## P_Si substitutional defect at the Σ5 (310)[001] symmetric tilt GB in NiSi₂ (fluorite), solute at its minimum-energy site, area per solute 0.92 nm²
DFT-r2SCAN results
smallest P-Ni spacing around the P solute: 2.19 Å
smallest P-Si spacing around the P solute: 2.33 Å
Bader charge of the P solute: -1.23 e
phosphorus solute atomic volume from Voronoi analysis: 15.8 Å3